{"compound": "Fe2GaTa", "space_group": "Fm-3m", "system": "(110) face", "method": "DFT-r2SCAN", "surface energy σ [J/m2]": 2.16}
{"compound": "AuInTi6", "space_group": "Pm-3", "method": "DFT-r2SCAN", "volume per atom [Å3/atom]": 17.2}
{"compound": "zinc selenide", "system": "temperature: 300", "method": "DFT-HSE06", "largest eigenvalue of the κl tensor at 300 K (HSE06 + BTE) [W/(m·K)]": 19.20, "isotopically pure mean κL at 300 K (HSE06, BTE) [W/(m·K)]": 20.41, "τ_4ph⁻¹/τ_tot⁻¹ for heat-carrying phonons at T = 300 K (HSE06, Boltzmann equation) [%]": 16.0, "phonon MFP at 50% of cumulative κL at 300 K from the HSE06 Boltzmann transport equation [nm]": 103.6, "a-axis lattice thermal conductivity at 300 K (BTE, HSE06) [W/(m·K)]": 19.20, "lattice contribution to the thermal conductivity along b at 300 K (Boltzmann transport, HSE06 hybrid functional) [W/(m·K)]": 19.20, "expt.": "thermal conductivity = 0.19 W/(cm K), or 19 W/(m K) (300 K, lattice part)"}
{"compound": "In2AsTe4", "space_group": "R-3m", "method": "rVV10", "D_calc [g/cm³]": 6.12, "formation energy ΔEcp relative to the most competing phases [meV/atom]": 52, "DOS at the Fermi level [per eV per atom]": 0.34}
{"compound": "BaMgP2Zn", "space_group": "P3m1", "method": "r2SCANh", "computed E_gap [eV]": 1.68}
{"compound": "SbTe2Y3", "space_group": "Immm", "method": "r2SCAN+rVV10", "signed spin polarisation of the current (majority +, minority −) [%]": 0.00, "rms Fermi velocity [10⁵ m/s]": 7.22, "smallest unscreened plasma frequency for any polarisation direction [eV]": 4.32, "resistivity–mean free path product [10⁻¹⁶ Ω m²]": 16.8, "(ρλ)_min (best transport axis) [10⁻¹⁶ Ω m²]": 15.2, "ρλ along the worst axis [10⁻¹⁶ Ω m²]": 18.7}
{"compound": "AgAuGeSe3", "space_group": "Cc", "system": "temperature: 600, bands: hse06, carriers: electrons, doping: 19", "method": "strained cells' stresses (r2SCAN)", "P-wave modulus M as provided to AMSET [GPa]": 38}
{"compound": "C6Ca3Ga4", "space_group": "P6/mmm", "method": "DFT-r2SCAN", "formation energy from the elements [eV/atom]": -0.36}